BrGaO (Pca21); r2SCAN+rVV10; hole mass (along a) 1.1 m_e; hole mass (along c) 1.5 m_e; hole mass (along b) 13 m_e
Ca3ScSn12 (P4/mmm); r²SCAN; permittivity at 633 nm (ε1) -28; permittivity at 633 nm (ε2) 23